With DFT-PBEsol, we obtain for a S interstitial defect in zinc-blende BN (in the lowest form on its migration path) (remark: not checked against measurements) a relaxation volume in charge state 0 of 19.4 Å³.
Calculations on the Si–Ca complex (Si_Ga–Ca_Ga) in wurtzite GaN (in its lowest form at each charge) with DFT (r2SCAN) (remark: not checked against measurements) yield a relaxation volume in charge state 0 of 5.4 Å³, a slope of the defect formation energy versus biaxial strain in the (001) plane (tensile positive) for charge state 0 of -156 meV/%, a lowest slope of formation energy vs. tensile strain among defect orientations, uniaxial stress along [100], charge 0 of -80 meV/% and a rate of change of the formation energy with uniaxial-stress tensile strain along [100], q = 0, highest value over orientations of -39 meV/%.
Calculations on Ag on Ta's site in rock-salt TaC [Fm-3m] with RPBE (remark: not checked against measurements) yield a defect relaxation volume of 3.9 Å³, a formation energy sensitivity to equibiaxial tensile strain in the (001) plane, ∂E_form/∂ε of -123 meV/% and a strain coefficient of the formation energy for uniaxial stress along [100], tension positive of -52 meV/%.
Calculations on the N–Ca complex (N_O–Ca_La) in rhombohedral LaAlO3 [R-3c] (in its lowest form at each charge) with DFT (r2SCAN) (remark: rough, as the host's stress is far from linear; depends on the cell's size; not checked against measurements) yield a relaxation volume at charge +3, Fermi level at the top of the valence band of 9.3 Å³ and a relaxation volume in charge state +3 with the Fermi level at the conduction band minimum of 6.5 Å³.
With hybrid DFT (HSE06), we obtain for Pd on Ge's site in diamond-cubic Ge [Fd-3m] (in its lowest form at each charge) a relaxation volume at charge +1, Fermi level at the top of the valence band of -0.5 Å³, a relaxation volume in charge state +1 with the Fermi level at the conduction band minimum of 7.6 Å³, a minimum dE_f/dε over defect orientations for biaxial tensile strain in the (001) plane, q = +1, EF at the VBM of -33 meV/%, an upper bound over defect orientations of the formation energy change per unit tensile biaxial strain in the (001) plane, charge +1, Fermi level at VBM of 28 meV/%, a strain derivative of the defect formation energy for uniaxial stress along [110] (tensile strain positive), charge state +1, EF at the VBM, minimum over defect orientations of -60 meV/% and a max ∂E_form/∂ε for [110] uniaxial stress, tension positive, maximum taken over orientations, charge state q = +1, εF = VBM of 28 meV/%.
With DD-r2SCAN, we obtain for the vacancy–S complex (V_O–S_O) in m-HfO2 (in its lowest form at each charge) (remark: not checked against measurements) a relaxation volume at charge +1, Fermi level at the top of the valence band of 1.7 Å³ and a relaxation volume in charge state +1 with the Fermi level at the conduction band minimum of 3.0 Å³.
With DFT (r2SCAN), we obtain for Ge on Al's site next to S on N's site in wurtzite AlN [P63mc] (in its lowest form at each charge) (remark: the pair may not be bound; not checked against measurements) a relaxation volume at charge +2, Fermi level at the top of the valence band of 13.6 Å³, a relaxation volume in charge state +2 with the Fermi level at the conduction band minimum of 27.1 Å³, a linear strain dependence of the formation energy under in-plane biaxial tension on (001), defect charge +2, Fermi level pinned at the valence band edge of -70 meV/%, a strain derivative of the defect formation energy for uniaxial stress along [100] (tensile strain positive), charge state +2, EF at the VBM, minimum over defect orientations of -26 meV/% and a max ∂E_form/∂ε for [100] uniaxial stress, tension positive, maximum taken over orientations, charge state q = +2, εF = VBM of -23 meV/%.
With hybrid DFT (HSE06), we obtain for the O–Y complex (O_i–Y_La) in hexagonal La2O3 [P-3m1] (in its lowest form at each charge) (remark: not checked against measurements) a relaxation volume in charge state 0 of 7.3 Å³, a slope of the defect formation energy versus biaxial strain in the (001) plane (tensile positive) for charge state 0 of -14 meV/%, a lowest slope of formation energy vs. tensile strain among defect orientations, uniaxial stress along [100], charge 0 of -37 meV/% and a rate of change of the formation energy with uniaxial-stress tensile strain along [100], q = 0, highest value over orientations of 23 meV/%.
Calculations on a Hf interstitial defect in hexagonal GeO2 (in the lowest form on its migration path) with DFT (r2SCAN) (remark: a rival form or path lies close; an unsure charge correction; not checked against measurements) yield a relaxation volume at charge +4, Fermi level at the top of the valence band of -10.0 Å³ and a relaxation volume in charge state +4 with the Fermi level at the conduction band minimum of 16.6 Å³.
With DFT (r2SCAN), we obtain for N on O's site next to Nb on Zr's site in monoclinic ZrO2 [P21/c] (in its lowest form at each charge) (remark: not checked against measurements) a relaxation volume at charge -1, Fermi level at the top of the valence band of 1.6 Å³ and a relaxation volume in charge state -1 with the Fermi level at the conduction band minimum of 1.4 Å³.
With DFT (r2SCAN), we obtain for the F–F complex (F_O–F_O) in C-type Sc2O3 (in its lowest form at each charge) (remark: not checked against measurements) a relaxation volume in charge state 0 of 5.1 Å³, a minimum dE_f/dε over defect orientations for biaxial tensile strain in the (001) plane, charge state 0 of -90 meV/%, an upper bound over defect orientations of the formation energy change per unit tensile biaxial strain in the (001) plane, defect charge 0 of -20 meV/%, a lowest slope of formation energy vs. tensile strain among defect orientations, uniaxial stress along [110], charge 0 of -55 meV/% and a rate of change of the formation energy with uniaxial-stress tensile strain along [110], q = 0, highest value over orientations of -8 meV/%.
Calculations on a vacancy of Al next to interstitial H in zinc-blende AlAs [F-43m] (in its lowest form at each charge) with hybrid DFT (HSE06) (remark: the spin is unsure; not checked against measurements) yield a relaxation volume in charge state 0 of -1.3 Å³, a slope of the defect formation energy versus biaxial strain in the (001) plane (tensile positive) for charge state 0 of 7 meV/%, a lowest slope of formation energy vs. tensile strain among defect orientations, uniaxial stress along [110], charge 0 of -13 meV/% and a rate of change of the formation energy with uniaxial-stress tensile strain along [110], q = 0, highest value over orientations of 20 meV/%.
With RPBE, we obtain for S on Pt's site in Pt [Fm-3m] (remark: the same calculation in PBEsol missed its lab check) a defect relaxation volume of 3.4 Å³, a lower bound over defect orientations of the formation energy change per unit tensile biaxial strain in the (111) plane of -59 meV/%, a largest (most positive or least negative) strain derivative of the formation energy among defect orientations, (111) biaxial tension of -29 meV/% and a strain coefficient of the formation energy for uniaxial stress along [100], tension positive of -8 meV/%.
Calculations on the H–Mg complex (H_i–Mg_Si) in 4H-SiC [P6_3mc] (in its lowest form at each charge) with hybrid DFT (HSE06) (remark: not checked against measurements) yield a relaxation volume at charge +1, Fermi level at the top of the valence band of 9.1 Å³, a relaxation volume in charge state +1 with the Fermi level at the conduction band minimum of 9.5 Å³, a linear strain dependence of the formation energy under in-plane biaxial tension on (001), defect charge +1, Fermi level pinned at the valence band edge of -295 meV/%, a strain derivative of the defect formation energy for uniaxial stress along [100] (tensile strain positive), charge state +1, EF at the VBM, minimum over defect orientations of -119 meV/% and a max ∂E_form/∂ε for [100] uniaxial stress, tension positive, maximum taken over orientations, charge state q = +1, εF = VBM of -111 meV/%.
With DFT (r2SCAN), we obtain for the Hf–C complex (Hf_Al–C_O) in corundum (Al2O3) (in its lowest form at each charge) (remark: not checked against measurements) a relaxation volume at charge +1, Fermi level at the top of the valence band of 15.0 Å³, a relaxation volume in charge state +1 with the Fermi level at the conduction band minimum of 23.0 Å³, a linear strain dependence of the formation energy under in-plane biaxial tension on (001), defect charge +1, Fermi level pinned at the valence band edge of -369 meV/%, a strain derivative of the defect formation energy for uniaxial stress along [100] (tensile strain positive), charge state +1, EF at the VBM, minimum over defect orientations of -144 meV/% and a max ∂E_form/∂ε for [100] uniaxial stress, tension positive, maximum taken over orientations, charge state q = +1, εF = VBM of -118 meV/%.
With hybrid DFT (HSE06), we obtain for N on O's site next to S on O's site in β-Ga2O3 [C2/m] (in its lowest form at each charge) (remark: not checked against measurements) a relaxation volume at charge -1, Fermi level at the top of the valence band of 14.1 Å³, a relaxation volume in charge state -1 with the Fermi level at the conduction band minimum of 6.7 Å³, a linear strain dependence of the formation energy under in-plane biaxial tension on (001), defect charge -1, Fermi level pinned at the valence band edge of -161 meV/% and a strain derivative of the defect formation energy under uniaxial tension along [100], charge state -1, Fermi level at the VBM of -26 meV/%.
Calculations on the H–La complex (H_i–La_Zr) in zircon (ZrSiO4) (in its lowest form at each charge) with DD-r2SCAN (remark: the pair may not be bound; not checked against measurements) yield a relaxation volume at charge -2, Fermi level at the top of the valence band of 20.3 Å³, a relaxation volume in charge state -2 with the Fermi level at the conduction band minimum of 11.7 Å³, a linear strain dependence of the formation energy under in-plane biaxial tension on (001), defect charge -2, Fermi level pinned at the valence band edge of -359 meV/%, a strain derivative of the defect formation energy for uniaxial stress along [100] (tensile strain positive), charge state -2, EF at the VBM, minimum over defect orientations of -184 meV/% and a max ∂E_form/∂ε for [100] uniaxial stress, tension positive, maximum taken over orientations, charge state q = -2, εF = VBM of -157 meV/%.
Calculations on the Mg–Mg complex (Mg_Si–Mg_Si) in beta-Si3N4 (in its lowest form at each charge) with DD-r2SCAN (remark: the pair may not be bound; not checked against measurements) yield a relaxation volume at charge -3, Fermi level at the top of the valence band of 19.8 Å³ and a relaxation volume in charge state -3 with the Fermi level at the conduction band minimum of 13.0 Å³.
Calculations on a Br interstitial defect in WC [P-6m2] (most stable site, Br takes a site of C and pushes that atom out, Br next to 6 W and 9 C, host C displaced off the lattice sites) with DFT (r2SCAN) (remark: rough, from a coarse k-mesh) yield a defect relaxation volume of 20.4 Å³.
Calculations on the C–B complex (C_i–B_C) in diamond (C) (in its lowest form at each charge) with DD-r2SCAN yield a relaxation volume at charge +1, Fermi level at the top of the valence band of 11.0 Å³, a relaxation volume in charge state +1 with the Fermi level at the conduction band minimum of 11.8 Å³, a minimum dE_f/dε over defect orientations for biaxial tensile strain in the (001) plane, q = +1, EF at the VBM of -693 meV/%, an upper bound over defect orientations of the formation energy change per unit tensile biaxial strain in the (001) plane, charge +1, Fermi level at VBM of -332 meV/%, a strain derivative of the defect formation energy for uniaxial stress along [110] (tensile strain positive), charge state +1, EF at the VBM, minimum over defect orientations of -343 meV/% and a max ∂E_form/∂ε for [110] uniaxial stress, tension positive, maximum taken over orientations, charge state q = +1, εF = VBM of -112 meV/%.
With hybrid DFT (HSE06), we obtain for Pb substituting for Zn in sphalerite ZnSe (in its lowest form at each charge) (remark: not checked against measurements) a relaxation volume in charge state 0 of 26.6 Å³, a slope of the defect formation energy versus biaxial strain in the (001) plane (tensile positive) for charge state 0 of -88 meV/% and a slope of defect formation energy vs. axial tensile strain, uniaxial stress in the [110] direction, q = 0 of -44 meV/%.
Calculations on a Rh substitutional in ferrite (Fe) with DFT-PBEsol (remark: the same calculation in RPBE missed its lab check) yield a defect relaxation volume of 5.4 Å³, a formation energy sensitivity to equibiaxial tensile strain in the (110) plane, ∂E_form/∂ε of -93 meV/% and a strain coefficient of the formation energy for uniaxial stress along [100], tension positive of -23 meV/%.
With hybrid DFT (HSE06), we obtain for Al on Zn's site next to Li on Zn's site in wurtzite ZnO [P63mc] (in its lowest form at each charge) (remark: not checked against measurements) a relaxation volume in charge state 0 of -6.8 Å³, a slope of the defect formation energy versus biaxial strain in the (001) plane (tensile positive) for charge state 0 of 70 meV/%, a lowest slope of formation energy vs. tensile strain among defect orientations, uniaxial stress along [100], charge 0 of 18 meV/% and a rate of change of the formation energy with uniaxial-stress tensile strain along [100], q = 0, highest value over orientations of 20 meV/%.
With DFT (r2SCAN), we obtain for a F interstitial defect in Ni2Al3 [P-3m1] (having pushed one Ni off its site) a relaxation volume in a 180-site supercell of 6.8 Å³, a d_min(defect–Al) of 1.78 angstrom and a Bader charge of the F defect atom of -1.03 e.